Calculated properties

At the DFT-r2SCAN level, Bi2ZnO4 [P4_2/mbc] shows a mean atoms-in-molecules (AIM) basin volume for Bi of 24.3 Å³, a mean atoms-in-molecules (AIM) basin volume for Zn of 8.9 Å³ and a mean atoms-in-molecules (AIM) basin volume for O of 13.9 Å³.
At the DFT-r2SCAN level, Au7Zn5 [C2/m] shows a bare Drude plasma energy of 7.24 eV, a minimum unscreened plasma energy over polarizations of 6.65 eV, a negative of the ratio of the real to the imaginary part of the permittivity at 633 nm of 1.3, an absorptance averaged over the solar spectrum in the opaque limit of 20 %, a luminous transmittance of a 10 nm thick film of 29 % and an energy width ΔE of the hyperbolic window of 0.00 eV.
At the r2SCAN shifted to the HSE06 gap level, Nd5As4O12Cl3 [P2/c] (remark: 4f levels left out) shows a direct optical absorption onset E_onset at 1 μm⁻¹ of 5.11 eV, a theoretical absorption onset energy minus bandgap of 0.12 eV, a direct optical absorption onset E_onset at 10 μm⁻¹ of 5.32 eV, a direct contribution to the absorption coefficient at 589 nm of 0.00 per μm and an ideal solar cell efficiency for a 0.5 μm thick absorber with direct absorption only of 0.0 %.
According to DFT-r2SCAN, NaV(NH3)O3 [P63] has a hole eff. mass (ab plane) of 5.5 m_0 and a hole effective mass along c of 16 m_0.
According to DFT-r2SCAN, CaCu8Sn3 [P3m1] has a L* of 87, a CIELAB a* of 1, a CIELAB b* of 3 and a colour coordinate C* (CIELAB) of 4.
According to DFT-r2SCAN, Ca6Ag5Zn [Cmmm] has a mean atoms-in-molecules (AIM) basin volume for Ca of 15.2 Å³, a mean atoms-in-molecules (AIM) basin volume for Ag of 35.1 Å³ and a mean atoms-in-molecules (AIM) basin volume for Zn of 32.8 Å³.
Experiment gives FeNb2O6 (Pbcn) an optical gap of 2.08 eV (columbite, Fe2+ to Nb5+ charge-transfer transition). According to DFT-HSE06, FeNb2O6 [Pbcn] has a theoretical lowest direct bandgap of 2.37 eV.
At the DFT-r2SCAN level, Am5CmN6 [C2/m] shows a DOS at EF of 0.83 per eV per atom.
At the DFT-r2SCAN level, Ta2Ru2SbAs [Pm] shows an atomic volume of 18.4 A^3/atom.
According to DFT-HSE06, NH2TeF5 [P2_1] has a theoretical bandgap energy of 4.63 eV.
At the DFT-r2SCAN level, LuBiV2O8 [I-4m2] shows an atomic volume of 13.5 A^3/atom.
According to DFT-HSE06, Li3Pu3SnS8 [R-3m] has a theoretical bandgap energy of 0.70 eV.
According to DFT-r2SCAN, Ca4Ir8P7 [P2_1/m] has a DOS at EF of 0.40 per eV per atom.
At the r2SCAN+U+rVV10 level, NaFe2Cl6 [C2] shows a theoretical bandgap energy of 1.30 eV.
At the DFT-r2SCAN level, Sc6Pt5Sn [P2/m] shows a PDOS(EF) of scandium 3d orbitals per eV per atom of Sc of 0.54, a PDOS(EF) of platinum 5d orbitals per eV per atom of Pt of 0.22, a PDOS(EF) of tin 5s orbitals per eV per atom of Sn of 0.043 and a PDOS(EF) of tin 5p orbitals per eV per atom of Sn of 0.31.
At the r2SCAN + SOC level, RbNi2S3 [R-3m] shows an Eg (r2SCAN+SOC) of 0.69 eV.
According to r2SCAN+U, LiScVCl6 [P-31c] has an atomic volume of 22.2 A^3/atom.
According to DFT-r2SCAN, Cu2AuSn4 [R-3m] has a mean atoms-in-molecules (AIM) basin volume for Cu of 15.0 Å³, a mean atoms-in-molecules (AIM) basin volume for Au of 24.2 Å³ and a mean atoms-in-molecules (AIM) basin volume for Sn of 23.6 Å³.
According to DFT-r2SCAN, Ca2PdGa7 [P-4m2] has an imaginary part of the interband dielectric function at 0.5 eV of 42, an imaginary part of the interband dielectric function at 0.75 eV of 40, an imaginary part of the interband dielectric function at 1 eV of 27, an imaginary part of the interband dielectric function at 1.25 eV of 21, an imaginary part of the interband dielectric function at 1.5 eV of 18 and an imaginary part of the interband dielectric function at 2 eV of 28.
At the DFT-r2SCAN level, TiCo3Ir2Al2 [P-4m2] shows a PDOS(EF) of titanium 3d orbitals per eV per atom of Ti of 0.28, a PDOS(EF) of cobalt 3d orbitals per eV per atom of Co of 0.34, a PDOS(EF) of iridium 5d orbitals per eV per atom of Ir of 0.19 and a PDOS(EF) of aluminum 3p orbitals per eV per atom of Al of 0.17.
According to r2SCAN+rVV10, SrGeTe3 [P2_1/c] has a mean net atomic charge of Sr from Bader analysis of 1.48 e, a mean net atomic charge of Ge from Bader analysis of 0.43 e and a mean net atomic charge of Te from Bader analysis of -0.64 e.
According to DFT-r2SCAN, Ni2PtZn [P4/mmm] has an atomic volume of 12.4 A^3/atom.
According to DFT-r2SCAN, Y2Ga3Al [Fmmm] has a real permittivity ε′ at 633 nm of 5.6 and an imaginary part of the relative permittivity at 633 nm of 17.
At the DFT-r2SCAN level, Sc2MnRh3 [Cmmm] shows a formation energy per atom of -0.89 eV/atom.
According to DFT-r2SCAN, Nb3SnB2 [P63/mmc] has a mean atoms-in-molecules (AIM) basin volume for Nb of 13.8 Å³, a mean atoms-in-molecules (AIM) basin volume for Sn of 24.1 Å³ and a mean atoms-in-molecules (AIM) basin volume for B of 12.3 Å³.
According to DFT-r2SCAN, Sc2Pd2Ge3 [Cmcm] has a mean net atomic charge of Sc from Bader analysis of 1.57 e, a mean net atomic charge of Pd from Bader analysis of -0.69 e and a mean net atomic charge of Ge from Bader analysis of -0.59 e.
According to DFT-HSE06, CaSbF5 [Cc] has a theoretical lowest direct bandgap of 6.07 eV, a bandgap calculated with spin–orbit coupling (SOC) of 6.01 eV and a theoretical smallest direct gap including spin–orbit coupling (SOC) of 6.02 eV.
At the DFT-r2SCAN level, Mg8RuAu2 [Immm] shows a mean atoms-in-molecules (AIM) basin volume for Mg of 7.1 Å³, a mean atoms-in-molecules (AIM) basin volume for Ru of 56.1 Å³ and a mean atoms-in-molecules (AIM) basin volume for Au of 46.4 Å³.
According to DFT-r2SCAN, Ba2SmReO6 [Fm-3m] has a reflectivity (450 nm) of 14 %, a reflectivity (550 nm) of 10 %, a reflectivity (633 nm) of 6 % and a reflectivity (650 nm) of 5 %.
According to r2SCAN+rVV10, BOF [Cm] has a mean net atomic charge of B from Bader analysis of 2.46 e, a mean net atomic charge of O from Bader analysis of -1.61 e and a mean net atomic charge of F from Bader analysis of -0.85 e.
According to DFT-r2SCAN, Ti2CuGa2 [P4/mbm] has a number of 4p electrons per gallium atom in filled states of 2.6 and a centroid of the occupied Ga 4p PDOS (EF = 0) of -3.13 eV.
At the DFT-r2SCAN level, Au3In2Ga2 [C2/m] shows a formation energy per atom of -0.18 eV/atom.